Calculated properties

formula	case	method	remark	¹⁷O NMR quadrupolar coupling parameter C_Q [MHz]
amorphous InGaZnO4 of low density (5.24 g/cm³)	O atom (bonded to 3 In and 1 Zn; 2.60 Å from the defect) at interstitial H (charge -1; as H on metal; nearest metals Zn at 1.8 Å, In at 1.9 Å, In at 2.8 Å, Ga at 2.8 Å and In at 3.1 Å)	HSE06 on r2SCAN geometries	such values missed their lab check; a learned potential made the glass; usually not the lowest form at this charge	3.34